Calculated properties

| Compound | Theory | Remark | Migration energy of the Cu–vacancy pair on Ru sites along [1-100] [eV] | Migration energy of the Cu–vacancy pair on Ru sites along [11-2-2] [eV] | Em^[1-100] (Cu interstitial/interstitialcy) [eV] | Em^[11-2-2] (Cu interstitial/interstitialcy) [eV] |
|---|---|---|---|---|---|---|
| Cu migration along the hcp Ru (11-23)[1-100] symmetric tilt GB | RPBE | the same calculation in r2SCAN missed its lab check | 1.14 | 1.23 | 0.41 | 1.08 |